Relaxed structures from a DFT study of an ordered monolayer of the phosphonic acid C12H24F3O3P (R-PO(OH)2 → RPO3H* + H*, R = 12,12,12-trifluorododecyl, H* on a surface anion) on bare GaN(10-10)

They can include metastable forms, forms that only their symmetry keeps from distorting, and reference structures, such as a clean host or a free molecule. Many lattices were held, and may come from another functional. Learned potentials proposed many of the starting structures, and made any amorphous part.

A slab (24 C, 6 F, 40 Ga, 48 H, 40 N, 6 O and 2 P atoms), relaxed in rev-vdW-DF2 with the first 40 atoms held:
166
Lattice="-13.6372 -1.5158 0 -0.3234 -6.0632 0 0 0 48" pbc="T T F"
N -5.444 -6.62 1
N -13.497 -5.104 1
N -2.652 -5.104 1
N -10.705 -3.588 1
N -7.912 -2.072 1
Ga -12.642 -6.679 1.248
Ga -9.85 -5.163 1.248
Ga -7.057 -3.647 1.248
Ga -4.265 -2.131 1.248
Ga -1.473 -0.616 1.248
Ga -4.343 -5.317 1.797
Ga -12.396 -3.802 1.797
Ga -1.551 -3.802 1.797
Ga -9.604 -2.286 1.797
Ga -6.812 -0.77 1.797
N -10.855 -6.64 1.881
N -8.063 -5.125 1.881
N -5.271 -3.609 1.881
N -13.324 -2.093 1.881
N -2.479 -2.093 1.881
N -4.051 -5.856 3.729
N -12.104 -4.341 3.729
N -1.259 -4.341 3.729
N -9.312 -2.825 3.729
N -6.519 -1.309 3.729
Ga -11.179 -6.043 3.779
Ga -0.334 -6.043 3.779
Ga -8.387 -4.527 3.779
Ga -5.595 -3.012 3.779
Ga -2.803 -1.496 3.779
N -12.261 -7.38 4.649
Ga -5.745 -6.065 4.622
N -9.469 -5.864 4.649
Ga -2.953 -4.549 4.622
N -6.677 -4.348 4.649
Ga -11.006 -3.033 4.622
Ga -0.161 -3.033 4.622
N -3.885 -2.832 4.649
Ga -8.214 -1.517 4.622
N -1.093 -1.316 4.649
Ga -12.558 -6.817 6.513
N -5.446 -6.623 6.484
Ga -9.776 -5.302 6.514
N -13.494 -5.104 6.484
N -2.658 -5.095 6.502
Ga -6.989 -3.777 6.513
N -10.695 -3.579 6.491
Ga -4.189 -2.278 6.526
N -7.93 -2.068 6.494
Ga -1.403 -0.747 6.511
Ga -7.149 -6.817 7.406
Ga -4.373 -5.306 7.409
N -8.085 -5.093 7.446
Ga -12.394 -3.785 7.397
Ga -1.553 -3.771 7.399
N -5.298 -3.592 7.438
N -13.333 -2.069 7.432
N -2.478 -2.057 7.447
N -10.863 -6.622 7.459
Ga -9.609 -2.279 7.458
N -12.096 -4.341 9.221
N -6.524 -1.3 9.224
Ga -11.173 -6.042 9.306
N -4.059 -5.887 9.298
Ga -8.379 -4.541 9.303
N -1.239 -4.372 9.285
Ga -5.57 -2.989 9.326
Ga -13.633 -1.532 9.281
Ga -2.825 -1.533 9.347
N -9.315 -2.835 9.35
Ga -3.032 -4.426 9.94
Ga -5.769 -6.074 10.199
N -9.459 -5.889 10.203
Ga -13.78 -4.558 10.16
N -6.669 -4.352 10.169
Ga -11.027 -3.06 10.239
N -3.886 -2.843 10.173
Ga -8.175 -1.523 10.233
N -11.927 -1.336 10.183
N -1.08 -1.34 10.178
H -12.47 -7.116 11.155
H -9.575 -5.579 11.186
H -6.84 -4.077 11.153
H -1.104 -1.097 11.186
O -5.679 -6.65 11.941
O -13.275 -5.079 11.866
O -11.039 -3.817 11.949
O -7.517 -2 11.907
P -12.449 -3.981 12.687
P -6.693 -0.909 12.744
O -13.192 -2.678 12.77
H -4.648 -2.891 12.884
O -7.838 -5.747 13.011
H -11.696 -6.743 13.262
H -5.95 -3.89 13.581
H -10.235 -5.81 13.691
H -2.92 -4.643 13.746
C -5.242 -3.069 13.799
C -11.243 -6.1 14.038
C -12.101 -4.842 14.226
C -6.034 -1.8 14.161
H -10.054 -2.631 14.306
H -4.136 -5.596 14.61
H -13.091 -5.096 14.649
C -3.468 -4.719 14.708
H -5.383 -1.069 14.675
H -6.859 -2.031 14.849
H -11.619 -4.13 14.917
C -4.304 -3.46 14.94
H -8.814 -1.538 14.896
H -3.62 -2.612 15.14
H -0.94 -0.494 15.062
C -9.783 -1.992 15.169
C -11.123 -6.925 15.321
H -8.912 -4.644 15.415
H -12.116 -7.334 15.591
H -1.677 -4.18 15.794
C -2.483 -4.936 15.861
H -7.628 -3.569 15.939
H -4.891 -3.599 15.869
H -2.364 -1.017 15.981
C -1.548 -0.268 15.96
H -10.814 -6.27 16.159
C -8.605 -3.986 16.25
C -9.612 -2.848 16.424
H -7.72 -6.621 16.552
H -13.234 -3.677 16.568
H -10.593 -3.268 16.725
H -3.01 -4.724 16.809
H -6.42 -5.489 16.947
H -13.812 -7.297 17.191
C -0.703 -0.425 17.227
C -7.362 -5.926 17.334
H -9.298 -2.201 17.266
C -8.393 -4.813 17.517
H -1.033 -2.54 17.529
C -0.179 -1.842 17.452
H -5.994 -2.446 17.681
H -9.356 -5.255 17.839
H -4.745 -1.232 18.02
H -1.634 -6.186 18.103
H -12 -5.322 18.056
H -8.071 -4.145 18.342
C -5.659 -1.702 18.426
C -7.065 -6.703 18.616
H -12.062 -2.816 18.595
F -4.624 -4.463 18.737
C -12.942 -3.478 18.699
C -12.476 -4.911 18.965
H -7.669 -1.117 18.985
H -13.349 -5.552 19.181
F -3.074 -2.958 19.153
F -10.587 -7.088 19.432
H -6.746 -5.995 19.404
C -4.263 -3.463 19.612
H -13.5 -3.106 19.58
C -5.327 -2.407 19.743
H -10.558 -4.426 19.881
C -11.482 -4.974 20.127
H -6.221 -2.901 20.162
C -11.084 -6.376 20.501
H -4.968 -1.683 20.493
F -3.993 -4.078 20.806
F -12.133 -7.109 20.991
H -11.906 -4.511 21.034
F -10.108 -6.399 21.463

A slab (24 C, 6 F, 40 Ga, 48 H, 40 N, 6 O and 2 P atoms), relaxed in rev-vdW-DF2 with the first 40 atoms held:
166
Lattice="-13.6372 -1.5158 0 -0.3234 -6.0632 0 0 0 48" pbc="T T F"
N -5.444 -6.62 1
N -13.497 -5.104 1
N -2.652 -5.104 1
N -10.705 -3.588 1
N -7.912 -2.072 1
Ga -12.642 -6.679 1.248
Ga -9.85 -5.163 1.248
Ga -7.057 -3.647 1.248
Ga -4.265 -2.131 1.248
Ga -1.473 -0.616 1.248
Ga -4.343 -5.317 1.797
Ga -12.396 -3.802 1.797
Ga -1.551 -3.802 1.797
Ga -9.604 -2.286 1.797
Ga -6.812 -0.77 1.797
N -10.855 -6.64 1.881
N -8.063 -5.125 1.881
N -5.271 -3.609 1.881
N -13.324 -2.093 1.881
N -2.479 -2.093 1.881
N -4.051 -5.856 3.729
N -12.104 -4.341 3.729
N -1.259 -4.341 3.729
N -9.312 -2.825 3.729
N -6.519 -1.309 3.729
Ga -11.179 -6.043 3.779
Ga -0.334 -6.043 3.779
Ga -8.387 -4.527 3.779
Ga -5.595 -3.012 3.779
Ga -2.803 -1.496 3.779
N -12.261 -7.38 4.649
Ga -5.745 -6.065 4.622
N -9.469 -5.864 4.649
Ga -2.953 -4.549 4.622
N -6.677 -4.348 4.649
Ga -11.006 -3.033 4.622
Ga -0.161 -3.033 4.622
N -3.885 -2.832 4.649
Ga -8.214 -1.517 4.622
N -1.093 -1.316 4.649
Ga -12.572 -6.811 6.515
N -5.443 -6.615 6.504
Ga -9.788 -5.3 6.511
N -13.489 -5.092 6.493
N -2.648 -5.091 6.486
Ga -6.98 -3.791 6.509
N -10.718 -3.588 6.494
Ga -4.183 -2.273 6.526
N -7.922 -2.079 6.486
Ga -1.395 -0.747 6.512
Ga -4.333 -5.288 7.413
N -8.075 -5.119 7.429
Ga -1.56 -3.765 7.414
N -5.3 -3.591 7.444
Ga -9.628 -2.268 7.404
N -13.328 -2.072 7.443
N -2.484 -2.045 7.436
Ga -6.828 -0.775 7.393
N -10.876 -6.608 7.465
Ga -12.405 -3.792 7.453
N -1.254 -4.335 9.229
N -9.314 -2.841 9.226
Ga -11.192 -6.047 9.329
Ga -0.348 -6.039 9.282
N -4.011 -5.842 9.307
Ga -8.393 -4.541 9.26
N -12.1 -4.341 9.345
Ga -5.514 -3.026 9.347
Ga -2.818 -1.536 9.34
N -6.533 -1.351 9.289
Ga -5.749 -6.051 9.967
N -9.454 -5.885 10.17
N -6.667 -4.398 10.178
Ga -2.954 -4.428 10.222
Ga -10.983 -3.024 10.23
Ga -0.195 -3.043 10.218
N -3.889 -2.798 10.215
Ga -8.245 -1.538 10.176
N -11.941 -1.34 10.2
N -1.073 -1.326 10.17
H -1.189 -1.004 11.148
H -12.488 -7.171 11.188
H -9.486 -5.574 11.162
H -6.918 -4.223 11.176
O -2.398 -5.078 11.872
O -0.201 -3.675 11.949
O -8.105 -2.155 11.901
O -10.411 -3.359 11.959
O -8.275 -4.592 12.609
P -8.979 -3.26 12.634
P -1.073 -4.773 12.695
O -13.923 -7.548 12.908
H -2.116 -2.077 13.115
H -10.186 -6.718 13.285
H -3.521 -3.129 13.369
C -2.604 -2.744 13.849
H -11.212 -1.61 13.931
H -3.936 -6.229 13.99
C -10.179 -1.281 14.141
C -1.662 -3.915 14.174
C -9.264 -2.512 14.243
H -11.516 -4.822 14.439
H -4.932 -1.255 14.453
H -8.265 -2.238 14.626
H -0.77 -3.553 14.71
H -2.16 -4.661 14.82
C -3.982 -0.81 14.812
H -9.682 -3.27 14.924
H -5.258 -4.222 15.07
C -2.964 -1.921 15.086
H -12.553 -5.943 15.32
C -10.476 -6.47 15.396
C -11.583 -5.415 15.373
H -9.484 -5.984 15.484
H -2.04 -1.47 15.496
H -6.56 -5.299 15.589
H -12.713 -2.911 15.601
C -5.576 -4.891 15.895
H -3.359 -2.588 15.878
C -4.567 -6.029 16.06
H -10.594 -7.102 16.297
H -6.495 -2.264 16.303
H -3.606 -5.605 16.412
C -11.58 -4.482 16.584
H -13.687 -4.007 16.587
H -10.612 -3.948 16.647
C -12.721 -3.464 16.562
H -0.562 -5.496 16.758
H -7.744 -3.37 16.906
H -4.585 -0.63 16.877
C -6.745 -2.952 17.135
C -5.72 -4.085 17.187
H -11.639 -5.082 17.511
H -4.732 -3.666 17.463
H -8.066 -6.443 17.646
C -0.557 -6.051 17.716
C -12.687 -2.472 17.725
H -11.74 -1.899 17.697
H -1.178 -0.564 17.738
H -1.853 -3.619 17.919
H -5.989 -4.773 18.013
H -8.882 -1.566 18.313
C -6.806 -2.168 18.446
C -7.896 -1.096 18.473
H -5.823 -1.698 18.636
H -12.668 -3.028 18.684
H -13.258 -5.967 18.833
C -0.544 -5.059 18.878
F -9.199 -4.407 18.933
C -1.766 -4.137 18.891
H -2.683 -4.739 19.016
F -3.189 -1.572 18.962
H -6.972 -2.872 19.282
C -8.221 -6.41 19.809
F -10.558 -5.892 19.817
H -0.498 -5.613 19.836
C -9.296 -5.362 19.915
H -0.808 -2.431 19.854
H -7.257 -5.901 19.976
C -1.67 -3.099 20.012
C -2.889 -2.226 20.135
F -4.011 -2.932 20.481
H -8.05 -1.047 20.647
H -1.533 -3.59 20.99
F -9.246 -4.692 21.109
F -2.73 -1.25 21.085
